compound & symmetry & case & method & remark & result & experiment \\
\hline
HgMnRbCsF$_{6}$ & P4$_{2}$/mmc, tetragonal & - & HSEsol & - & net moment 0.50 μB/atom & - \\
GeBi$_{2}$Se$_{4}$ & - & atomically thin sheet & LDA & doubtful & ionization energy 4.99 eV & - \\
S & P3$_{1}$21, trigonal & - & PET-MAD-S 1.6+D3(BJ) (machine-learned potential) & - & shear modulus (Hill average) 7.15 GPa; Young's modulus (Hill average) 18.38 GPa; elastic constant C11 12.97 GPa; elastic constant C12 4.76 GPa; elastic constant C13 9.46 GPa; elastic constant C33 104.6 GPa & S (Fddd): Young's modulus 19.5 GPa; S (orthorhombic, Fddd): shear modulus 5.3 GPa (single crystal, 298 K, isotropic average) \\
ordered CdS$_{0.5}$Se$_{0.25}$Te$_{0.25}$ & Pm, monoclinic & - & HSE06@PBE & - & calculated band gap 1.06 eV & - \\